{"formula": "GaNbNi₂ (11-20)", "sg": "P6₃/mmc", "xc": "r²SCAN", "specific surface energy [J/m2]": 2.32}
{"formula": "W₂SnO₈ (1 1 1)", "sg": "P2/c", "xc": "r²SCAN", "specific surface energy [J/m2]": 0.58}